DFT results

Crystal & Case & Method & Remark & Result \\
\hline
P42/nmc tetragonal ZrO$_2$ containing 12.5% titanium on the metal sites & stress-free, Zr$_{28}$Ti$_4$O$_{64}$ SQS supercell, one configuration & r2SCAN+rVV10 & - & average QTAIM atomic charge of Ti 2.34 e; average QTAIM atomic charge of Zr 2.70 e; average QTAIM atomic charge of O -1.33 e \\
Ti-doped polar orthorhombic Hf$_{0.5}$Zr$_{0.5}$O$_2$ (Pca2₁) with Ti on 6.25% of cation sites & +1% biaxial strain relative to the polar phase's (111) plane, lowest-energy orientation for this phase, one Hf$_{15}$Zr$_{15}$Ti$_2$O$_{64}$ SQS cell & r2SCAN+rVV10 & - & average QTAIM atomic charge of Ti 2.36 e; average QTAIM atomic charge of Hf 2.73 e; average QTAIM atomic charge of Zr 2.69 e; average QTAIM atomic charge of O -1.34 e \\
polar orthorhombic (Pca21) HfO2 with Ti on 12.5% of the cation sites & (111) film at -2% biaxial strain, one quasi-random Hf28Ti4O64 cell & r2SCAN+rVV10 & - & average QTAIM atomic charge of Ti 2.36 e; average QTAIM atomic charge of Hf 2.72 e; average QTAIM atomic charge of O -1.34 e \\
tetragonal (P42/nmc) HfO2 with Ti on 6.25% of the cation sites & clamped to the polar phase's (111) plane at +2% biaxial strain, in its own lowest orientation, one quasi-random Hf30Ti2O64 cell & r2SCAN+rVV10 & the tetragonal cell is distorted, and is tetragonal only on average & average QTAIM atomic charge of Ti 2.35 e; average QTAIM atomic charge of Hf 2.73 e; average QTAIM atomic charge of O -1.35 e \\